Calculated properties

- Ta4Fe3 (P6/mmm): AM05 computed VBM–CBM gap 0.00 eV
- Na2GaI3 (#15): M05-2X computed VBM–CBM gap 5.50 eV
- Ca2Zn4AlGa3 (C222): HSE06 computed VBM–CBM gap 0.00 eV
- YSb (yttrium antimonide) (#221), on the lattice of LaSb: HSE06 computed VBM–CBM gap 0.00 eV